Q: What does DD-r²SCAN give for vanadium (V, which isn't a vacancy) on Hf's site in monoclinic HfO2 [P21/c] (net spin 1 μB at charge +2 and 0 μB at charge +1) (remark: the same atoms are lower as another defect; the host itself traps this carrier about as well)?
A: The transition level ε(1+/2+) measured from the VBM is 0.79 eV and the transition level ε(1+/2+) measured down from the CBM is 5.79 eV.

Task: estimate the r2SCAN result for an O atom (bonded to 3 Ga; 3.12 Å from the defect) at interstitial H (charge -1; as a hydroxyl; nearest metals Ga at 2.5 Å, In at 2.6 Å, Ga at 2.6 Å, In at 2.8 Å and Ga at 2.9 Å) in amorphous oxide of In and Ga in the atomic ratio 1:2 (remark: not checked against measurements; a learned potential made the glass; metals trap two of the electrons, and in HSE06 such forms are almost never as stable as charge +1; includes a lasting rearrangement of the glass; without the cell's charged background, about 0.2 eV higher per unit of positive charge; with the core hole its sign may differ).
Answer: initial-state contribution to the O 1s binding energy shift from the average over O atoms in the defect-free film -0.08 eV and O 1s binding energy shift in the initial-state approximation, relative to the same atom without the defect -0.31 eV